Formula & Space group & System & Functional & Result \\
\hline
sodium iron vanadium oxide NaFeV$_2$O$_7$ & No. 5 & - & r2SCAN+U & field gradient Vzz (V) 4.09 ×10²¹ V/m²; field gradient's asymmetry (V) 0.67; quadrupole coupling size (V) 5.14 MHz; highest NQR line (V) 1.05 MHz \\
intermetallic Sc$_6$RuIr$_5$ & No. 65 & 193Ir Mössbauer spectrum & r²SCAN & mean isomer shift against Ir metal 1.14 mm/s \\
mercury tin bromide Hg$_2$SnBr$_2$ & No. 166 & - & r2SCAN+rVV10 & mean Bader basin volume (Hg) 37.2 Å³; mean Bader basin volume (Sn) 23.1 Å³; mean Bader basin volume (Br) 35.9 Å³ \\
Mg2CrPt9 & P4/mmm & - & r²SCAN & mean Bader basin volume (Mg) 4.9 Å³; mean Bader basin volume (Cr) 9.3 Å³; mean Bader basin volume (Pt) 17.9 Å³ \\
barium cobalt titanium oxide Ba$_4$CoTi$_2$O$_{10}$ & No. 64 & - & r2SCAN+U & density 5.79 g/cm³ \\
intermetallic HfCu$_8$Au$_3$ & No. 160 & - & r²SCAN & volume 14 Å³/atom \\
GaZn$_3$GdBaO$_7$ & No. 186 & - & r²SCAN & electron density of states mass 0.21 m_e; effective density of conduction states at 300 K 2.5e+18 per cm³; distance to the next conduction band of its spin 1.73 eV; distance to the conduction bottom of the other spin 0.06 eV; hole mass 2.6 m_e; hole density of states mass 3.1 m_e \\
intermetallic Ta$_2$WMo$_6$ & No. 12 & - & r²SCAN & permittivity at 633 nm (ε1) -1.3; permittivity at 633 nm (ε2) 29 \\
calcium ruthenium nitride CaRuN$_3$ & No. 10 & - & r²SCAN & interband ε2 (0.5 eV) 58; interband ε2 (0.75 eV) 42; interband ε2 (1 eV) 31; interband ε2 (1.25 eV) 23; interband ε2 (1.5 eV) 22; interband ε2 (2 eV) 18 \\
scandium chromium vanadium oxide ScCrV$_2$O$_6$ & No. 1 & - & r2SCAN+U & shear modulus 91.9 GPa; Young's modulus 241 GPa; Poisson ratio 0.31; density 4.69 g/cm³; hydrostatic bulk modulus 212 GPa; universal anisotropy index 0.08 \\
ScYOSe$_2$ & No. 129 & - & r²SCAN & shear modulus 35.2 GPa; Young's modulus 91.8 GPa; Poisson ratio 0.31; density 4.94 g/cm³; hydrostatic bulk modulus 77.9 GPa; universal anisotropy index 1.6 \\
potassium lithium chromium chloride KLiCrCl$_6$ & No. 5 & - & r2SCAN+U+rVV10 & Curie temperature 42 K; mean field temperature 70 K; Curie Weiss temperature 70 K; magnon bandwidth 30 meV; spin wave stiffness 61 meV Å²; exchange stiffness 0.21 pJ/m \\